DFT results

r2SCAN+rVV10 gives cubic CsPbBr3 (Pm-3m) an effective mass of electrons of 0.27 mₑ.

r2SCAN+rVV10 gives orthorhombic rubidium lead iodide (Cmcm, No. 63) an effective mass of electrons of 0.45 mₑ.